- Zn5AuNi6 (#10): r2SCAN volume per atom 12 Å3/atom
- barium tetraphosphate (Ba3P4O13) (#2): r2SCAN bulk modulus divided by modulus of rigidity 2.08, P-wave velocity V_P 4.57 km s⁻¹, transverse speed of sound 2.47 km s⁻¹, average speed of sound 2.76 km s⁻¹, Debye temperature T_D 332 K, glass limit of κ_lat 0.86 W/(m K)
- Ga4Cu2NiSr (#166): r2SCAN ρ × λ (worst axis) 83.9 ×10⁻¹⁶ Ω m²
- Zn4P6N12S (I-43m): r2SCAN principal EFG component V_zz at the N site -5.80 ×10²¹ V/m², electric field gradient asymmetry η at the nitrogen nucleus 0.79, magnitude of C_Q(N) 2.87 MHz, max. NQR freq. (N) 2.72 MHz, principal EFG component V_zz at the S site 0.00 ×10²¹ V/m²